- bixbyite In2O3 (No. 206), oxygen monovacancy complexed with substitutional nitrogen on the oxygen site, charge +1, atom: In with 4 O at 2.08 to 2.24 Å and 1 N at 2.10 Å, 2.1 Å from the defect: DFT (r2SCAN) QTAIM atomic charge of In in the ground state 1.73 e, defect-induced change in the Bader charge on indium -0.20 e